At the GW (G0W0@HSE06) level, K3Ag3SbAs [R3m, No. 160] (at 1.5 GPa) shows a theoretical minimum direct band gap of 1.862 eV and a median optical transition energy of 3.803 eV. According to DFT-r2SCAN, Sb6TeO12 [R-3] has a theoretical minimum direct band gap of 3.369 eV. According to M06-SX, Mg2V2O7 (magnesium pyrovanadate) [P-1, No. 2] (-1.5% biaxial strain in the (001) plane) has a theoretical minimum direct band gap of 5.370 eV. At the DFT-HSE06 level, CaAgSb [Pnma, No. 62] (+1% biaxial strain in the (001) plane) shows a theoretical minimum direct band gap of 0.816 eV, a median optical transition energy of 3.351 eV, a strain energy of 1.221 meV per atom and a direction-averaged in-plane stress σip (positive for tension) of 0.857 GPa. At the DFT-HSE06 level, BaTiO3 (barium titanium oxide) [I4/m, No. 87] shows a theoretical minimum direct band gap of 4.017 eV. Experiment gives BaTiO3 (tetragonal, P4mm) a smallest direct gap of 3.13 eV (single crystal, 298 K, from k^2 extrapolation, optical absorption edge). According to GW (G0W0@HSE06), ordered Si0.5Ge0.4Sn0.1 [Imm2, No. 44] (at 6 GPa) has a theoretical minimum direct band gap of 0.583 eV. According to DD-RSH-CAM, Ga4AlPN6 [R3] (on the lattice of Ga4AlBN6) has a theoretical minimum direct band gap of 2.774 eV. At the HSE06+D3(BJ) level, C10H4Bi2S2 [P21/c, No. 14] (+2% biaxial strain in the (001) plane) (remark: doubtful) shows a theoretical minimum direct band gap of 0.731 eV. According to DFT-HSE06, La3AsS3 [P21/m] has a theoretical minimum direct band gap of 0.805 eV and a directionally averaged hole effective mass (harmonic mean) of 0.689 mₑ. At the DFT-HSE06 level, ScBi2SeS3Cl [Cm] (+1.5% biaxial strain in the (001) plane) shows a theoretical minimum direct band gap of 2.798 eV, a strain energy of 2.954 meV per atom and a direction-averaged in-plane stress σip (positive for tension) of 1.309 GPa. According to PBEsol+D3(BJ), MgCdHg2Se4 [P-1, No. 2] has a theoretical minimum direct band gap of 1.255 eV. According to DFT-HSE06, Cs2CoSeSF [Cm, No. 8] (+2% uniaxial strain along [11-20]) has a theoretical minimum direct band gap of 1.962 eV, a strain energy of 2.155 meV per atom and a uniaxial tensile stress (negative in compression) of 1.468 GPa. At the GW (G0W0@HSE06) level, LiAs3O8 [C2/m, No. 12] (-3% biaxial strain in the (001) plane) shows a theoretical minimum direct band gap of 5.114 eV. According to rVV10, C12H4Cl4S4 [P21/c, No. 14] has a theoretical minimum direct band gap of 1.988 eV. At the DFT-r2SCAN level, K2PtF6 (potassium hexafluoroplatinate(IV)) [P-3m1, No. 164] shows a theoretical minimum direct band gap of 3.021 eV. According to WC, Mg4BiSe2Cl [I4/mmm, No. 139] has a theoretical minimum direct band gap of 1.461 eV.